PET-MAD-S 1.6 (machine-learned potential) gives MgZr2Mo [P4/mmm] an E_form of 0.0 eV atom⁻¹.
PBEsol+D3(BJ) gives hexagonal Cs4RbKSb2 [P-6m2] (remark: doubtful: it includes the strain energy of another functional's geometry) an E_form of -0.4 eV atom⁻¹.
SCAN gives PdPb3P4 [I-42m] (remark: doubtful: it includes the strain energy of another functional's geometry) an E_form of 0.1 eV atom⁻¹.
OFR2 predicts that trigonal AgAu2CuIn2 [P3m1] (remark: doubtful: it includes the strain energy of another functional's geometry) has an E_form of 0.0 eV atom⁻¹.
MACE-MPA-0 (machine-learned potential) gives trigonal HfMo2Se8 [P-3m1] (remark: doubtful: it includes the strain energy of another functional's geometry) an E_form of -0.3 eV atom⁻¹.
WC gives orthorhombic RbNa2Bi [Pmmn] an E_form of -0.4 eV atom⁻¹.
DFT (r2SCAN) predicts that orthorhombic Co2InAg3Au4 [Amm2] (remark: not the ground state) has an E_form of 0.0 eV atom⁻¹.
DFT-PBEsol predicts that CdHgSi2P4 [I-4] has an E_form of -0.2 eV atom⁻¹.
DFT (r2SCAN) gives Be3ZnTe3S [Imm2] (Cm order with 42% unlike pairs) an E_form of -0.6 eV atom⁻¹.
DFT (r2SCAN) predicts that trigonal NaCu4S4 [P-3m1] has an E_form of -0.5 eV atom⁻¹.
PET-OMat-S (machine-learned potential) gives monoclinic NiCuAl4 [C2/m] an E_form of -0.2 eV atom⁻¹.
SevenNet-l3i5 (machine-learned potential) predicts that monoclinic LiZr3O6 [Cm] has an E_form of -3.0 eV atom⁻¹.
DFT (r2SCAN) predicts that cubic Mn7Ni [Im-3m] (remark: doubtful) has an E_form of 0.2 eV atom⁻¹.
rev-vdW-DF2 gives trigonal ZrSn3S8 [P3m1] an E_form of -0.8 eV atom⁻¹.
MACE-MPA-0 (machine-learned potential) predicts that Ni6RhCo [P4/mmm] has an E_form of 0.0 eV atom⁻¹.
DFT (r2SCAN) gives rhombohedral In5NP2As2 [R3m] an E_form of -0.2 eV atom⁻¹.
r2SCAN+D4 predicts that triclinic C4H8N10O8 [P-1] has an E_form of -0.1 eV atom⁻¹.
MACE-MPA-0+D3(BJ) (machine-learned potential) predicts that rhombohedral In6AlP5Sb2 [R3m] has an E_form of -0.1 eV atom⁻¹.
vdW-DF3-opt1 predicts that monoclinic Pd3Cu7 [C2/m] (remark: doubtful: it includes the strain energy of another functional's geometry) has an E_form of -0.1 eV atom⁻¹.
MACE-MPA-0 (machine-learned potential) gives Co2PtAl4 [R-3m] an E_form of -0.6 eV atom⁻¹.
MS-B86bl gives BaNdMn2O5 [P4/mmm] (remark: doubtful: it includes the strain energy of another functional's geometry) an E_form of -2.4 eV atom⁻¹.
MS-B86bl gives tetragonal MgSiBi2 [P4/mmm] an E_form of 0.3 eV atom⁻¹.
WC predicts that tetragonal Pb5S4Se [I4/m] (remark: doubtful: it includes the strain energy of another functional's geometry) has an E_form of -0.5 eV atom⁻¹.
MS0 predicts that orthorhombic TiNbSb [Pnma] has an E_form of -0.4 eV atom⁻¹.
DFT (r2SCAN) gives orthorhombic Sn3GaN [Cmcm] an E_form of 0.4 eV atom⁻¹.
hybrid DFT (HSE06) gives monoclinic KLiCd3O4 [Cm] an E_form of -1.2 eV atom⁻¹.
DFT-PBEsol predicts that rhombohedral H4SnNI3 [R3] has an E_form of -0.6 eV atom⁻¹.
DFT (r2SCAN) predicts that cubic MoRuCo4 [F-43m] (remark: doubtful) has an E_form of 0.0 eV atom⁻¹.
DFT-PBEsol gives Li2CuPS4 [Pc] an E_form of -0.8 eV atom⁻¹.
DFT (r2SCAN) predicts that TaV2Ni6Mg3 [Cmmm] has an E_form of -0.1 eV atom⁻¹.
vdW-DF3-opt2 gives tetragonal MgTaPtAu [I-4m2] (remark: doubtful: it includes the strain energy of another functional's geometry) an E_form of -0.5 eV atom⁻¹.
r2SCAN+D3(BJ) gives Bi6Se4S2Te3 [Cm] an E_form of -0.3 eV atom⁻¹.